ordered ZnSn0.5Si0.5N2 [Pc, monoclinic] by PBEsol (remark: doubtful: it includes the strain energy of another functional's geometry) => formation energy -0.4 eV per atom
ScTlS2 [P63/mmc, hexagonal], +2% (10-10) biaxial strain by r2SCAN (remark: without LO-TO splitting) => highest phonon wavenumber at q = 0 (without LO–TO splitting) 364 cm⁻¹